Computed values

Compound  Symmetry  Method  Remark  Energy of mixing from BaZn2Al5 and BaZn2Ga5 in the Immm structure [meV/atom]
BaZn2AlGa4  Immm  PET-MAD-S 1.6 (machine-learned potential)  doubtful: the cell and its end members may not have kept one structure  -6.417